Formula  System  Functional  Remark  Result
short-circuited Mo(110)/Hf0.5Zr0.5O2(001)/Mo(110) capacitor with a polar Pca2_1 film  8 cation planes thick, ordered alloy, bcc Mo strained to fit the film, abrupt single-domain model, polarization counted from cubic fluorite, with W in place of the metal of the electrode's first plane at its top interface, polarized away from the top interface  PBEsol with a finer k-mesh on r2SCAN+rVV10 geometries  the same calculation in HSE06 missed its lab check  electron barrier (interface that the polarization points away from) 1.29 eV; electron barrier (interface that the polarization points toward) 1.37 eV; hole barrier (interface that the polarization points away from) 2.74 eV; hole barrier (interface that the polarization points toward) 2.66 eV
ferroelectric o-phase (Pca21) Hf0.5Zr0.5O2 (001) layer between two grounded O-terminated IrO2 (100) contacts  8 cation planes thick, ordered alloy, rutile IrO2 strained to fit the film, abrupt single-domain model, polarization counted from cubic fluorite, with 1/2 O removed and 1/2 F added for each outermost cation at its top interface, polarized toward the top interface  TASK on r2SCAN+rVV10 geometries  the same calculation in HSE06 missed its lab check; an electrode reconstructed; the film became distorted at an interface  electron barrier (interface that the polarization points away from) 4.28 eV; electron barrier (interface that the polarization points toward) 2.37 eV; hole barrier (interface that the polarization points away from) 1.06 eV; hole barrier (interface that the polarization points toward) 2.97 eV
ferroelectric o-phase (Pca21) HfO2 (001) layer between two grounded Ti-terminated TiN (111) contacts  8 cation planes thick, rock-salt TiN strained to fit the film, abrupt single-domain model, polarization counted from cubic fluorite, with 1/2 O removed and 1/2 N added for each outermost cation at its top interface, polarized toward the top interface  LDA on r2SCAN+rVV10 geometries  the same calculation in HSE06 missed its lab check; a band edge is near the Fermi level in r2SCAN+rVV10, so carriers may spill into the film; electrons in the film probably pin an interface's barrier  electron barrier (interface that the polarization points away from) 0.82 eV; electron barrier (interface that the polarization points toward) 0.26 eV; hole barrier (interface that the polarization points away from) 3.44 eV; hole barrier (interface that the polarization points toward) 4.00 eV
ferroelectric o-phase (Pca21) Hf0.5Zr0.5O2 (001) layer between two grounded N-terminated HfN (111) contacts  8 cation planes thick, ordered alloy, rock-salt HfN strained to fit the film, abrupt single-domain model, polarization counted from cubic fluorite  PBEsol on r2SCAN+rVV10 geometries  the same calculation in HSE06 missed its lab check; the electrode is strained by up to 5.3%; an electrode reconstructed; sensitive to spin  electron barrier (interface that the polarization points away from) 1.12 eV; electron barrier (interface that the polarization points toward) 0.48 eV; hole barrier (interface that the polarization points away from) 2.89 eV; hole barrier (interface that the polarization points toward) 3.53 eV
a shorted capacitor of wurtzite Al0.67Sc0.33N (0001) between Pt(111) electrodes  8 cation planes thick, ordered alloy with zigzag chains of the rarer cation, fcc Pt strained to fit the film, abrupt single-domain model, with Ti in place of the metal of the electrode's first plane at its top interface, polarized away from the top interface  PBEsol with a finer k-mesh on r2SCAN+rVV10 geometries  the same calculation in HSE06 missed its lab check; an electrode reconstructed  electron barrier (interface that the polarization points away from) 0.43 eV; electron barrier (interface that the polarization points toward) 1.95 eV; hole barrier (interface that the polarization points away from) 2.50 eV; hole barrier (interface that the polarization points toward) 0.98 eV
wurtzite ZnO(0001) capacitor with short-circuited Ni(111) electrodes  8 cation planes thick, fcc Ni strained to fit the film, abrupt single-domain model  HSE06 band edges on the r2SCAN+rVV10 line-up  this method missed its lab check; a band edge is near the Fermi level in r2SCAN+rVV10, so carriers may spill into the film  electron barrier (interface that the polarization points away from) -0.08 eV; electron barrier (interface that the polarization points toward) 0.77 eV; hole barrier (interface that the polarization points away from) 2.63 eV; hole barrier (interface that the polarization points toward) 1.78 eV
shorted capacitor of polar (Pca21) ZrO2 (001) on Ti-ended TiN(111) and under Mo(110)  8 cation planes thick, rock-salt TiN and bcc Mo strained to fit the film, abrupt single-domain model, polarization counted from cubic fluorite, polarized away from the top interface  PBEsol with a finer k-mesh on r2SCAN+rVV10 geometries  the same calculation in HSE06 missed its lab check; a band edge is near the Fermi level in r2SCAN+rVV10, so carriers may spill into the film; electrons in the film probably pin an interface's barrier  electron barrier (interface that the polarization points away from) 1.13 eV; electron barrier (interface that the polarization points toward) 0.21 eV; hole barrier (interface that the polarization points away from) 2.73 eV; hole barrier (interface that the polarization points toward) 3.66 eV
a shorted capacitor of wurtzite AlN (0001) on Pt(111) and under Ti-ended TiN(111)  8 cation planes thick, fcc Pt and rock-salt TiN strained to fit the film, abrupt single-domain model, polarized toward the top interface  r2SCAN+rVV10  the same calculation in HSE06 missed its lab check; an electrode reconstructed  electron barrier (interface that the polarization points away from) 3.46 eV; electron barrier (interface that the polarization points toward) 2.58 eV; hole barrier (interface that the polarization points away from) 1.44 eV; hole barrier (interface that the polarization points toward) 2.33 eV
NiAl(001)/KNbO3(001)/NiAl(001) capacitor (P4mm film, Ni-terminated electrodes) under short-circuit boundary conditions  16 cation planes thick, ending in NbO2 below and KO above, CsCl-type NiAl strained to fit the film, abrupt single-domain model, polarized toward the top interface, reached by spontaneous reversal from the opposite polarity  LDA on r2SCAN+rVV10 geometries  the same calculation in HSE06 missed its lab check; sensitive to the k-mesh; carriers spilled into the film in r2SCAN+rVV10, so barriers and fields reflect a pinned band edge, not the interface  electron barrier (interface that the polarization points away from) -0.08 eV; electron barrier (interface that the polarization points toward) -0.18 eV; hole barrier (interface that the polarization points away from) 1.60 eV; hole barrier (interface that the polarization points toward) 1.70 eV
tetragonal PbZr0.5Ti0.5O3(001) thin film (space group P4mm) with vanadium (001) top and bottom electrodes shorted together  16 cation planes thick, ending in (Zr,Ti)O2 below and PbO above, ordered alloy, bcc V strained to fit the film, single domain, polarized away from the top interface  HSE06 band edges on the r2SCAN+rVV10 line-up  this method missed its lab check; the electrode is strained by up to 5.3%; an interface reacted; carriers spilled into the film in r2SCAN+rVV10, so barriers and fields reflect a pinned band edge, not the interface  electron barrier (interface that the polarization points away from) 1.53 eV; electron barrier (interface that the polarization points toward) -0.04 eV; hole barrier (interface that the polarization points away from) 2.03 eV; hole barrier (interface that the polarization points toward) 3.60 eV
a shorted capacitor of tetragonal (P4mm) BaTiO3 (001) between Ir(001) electrodes  17 cation planes thick, ending in BaO, fcc Ir strained to fit the film, abrupt single-domain model  self-consistent HSE06 on r2SCAN+rVV10 geometries  the same calculation in HSE06 missed its lab check; carriers spilled into the film in r2SCAN+rVV10, so barriers and fields reflect a pinned band edge, not the interface; a hybrid is unreliable in the metal  electron barrier (interface that the polarization points away from) 0.08 eV; electron barrier (interface that the polarization points toward) 1.41 eV; hole barrier (interface that the polarization points away from) 3.27 eV; hole barrier (interface that the polarization points toward) 1.94 eV
short-circuited TiN(111)/wz-Al0.67Sc0.33N(0001)/TiN(111) heterostructure with each electrode terminated by its Ti plane  8 cation planes thick, ordered alloy with zigzag chains of the rarer cation, rock-salt TiN strained to fit the film, single domain, with Al in place of the metal of the electrode's first plane at its top interface, polarized away from the top interface  HSE06 band edges on the r2SCAN+rVV10 line-up  this method missed its lab check; the electrode is strained by up to 5.6%; an interface reacted  electron barrier (interface that the polarization points away from) 0.92 eV; electron barrier (interface that the polarization points toward) 2.05 eV; hole barrier (interface that the polarization points away from) 3.29 eV; hole barrier (interface that the polarization points toward) 2.15 eV
polar o-phase (Pca21) Hf0.5Zr0.5O2 (001) layer between two grounded Si-terminated CoSi2 (001) contacts  8 cation planes thick, ordered alloy, fluorite-type CoSi2 strained to fit the film, abrupt single-domain model, polarization counted from cubic fluorite, with 1/2 H added for each outermost cation at its top interface, polarized away from the top interface  LDA on r2SCAN+rVV10 geometries  the same calculation in HSE06 missed its lab check; the electrode is strained by up to 5.1%  electron barrier (interface that the polarization points away from) 1.05 eV; electron barrier (interface that the polarization points toward) 1.22 eV; hole barrier (interface that the polarization points away from) 2.91 eV; hole barrier (interface that the polarization points toward) 2.74 eV
shorted capacitor of monoclinic (P21/c) Hf0.5Zr0.5O2 (001) between RuAl(110) electrodes  8 cation planes thick, ordered alloy, clamped to the polar phase's lattice, twofold axis a along the polar phase's long axis, CsCl-type RuAl strained to fit the film, abrupt single-domain model  PBEsol with a finer k-mesh on r2SCAN+rVV10 geometries  the same calculation in HSE06 missed its lab check  electron barrier (mean of both interfaces) 1.04 eV; hole barrier (mean of both interfaces) 2.76 eV
a shorted capacitor of polar (Pca21) Hf0.5Zr0.5O2 (001) between W(110) electrodes  8 cation planes thick, ordered alloy, bcc W strained to fit the film, abrupt single-domain model, polarization counted from cubic fluorite, with Sr in place of all the outermost cations and 1 O removed for each outermost cation at its top interface, polarized away from the top interface  r2SCAN+rVV10  the same calculation in HSE06 missed its lab check  electron barrier (interface that the polarization points away from) 1.02 eV; electron barrier (interface that the polarization points toward) 2.08 eV; hole barrier (interface that the polarization points away from) 3.60 eV; hole barrier (interface that the polarization points toward) 2.55 eV
a shorted capacitor of wurtzite Al0.75Y0.25N (0001) between Ta-ended TaC(111) electrodes  8 cation planes thick, ordered alloy with zigzag chains of the rarer cation, rock-salt TaC strained to fit the film, abrupt single-domain model  LDA on r2SCAN+rVV10 geometries  the same calculation in HSE06 missed its lab check; the electrode is strained by up to 6.2%  electron barrier (interface that the polarization points away from) 0.70 eV; electron barrier (interface that the polarization points toward) 0.95 eV; hole barrier (interface that the polarization points away from) 2.09 eV; hole barrier (interface that the polarization points toward) 1.84 eV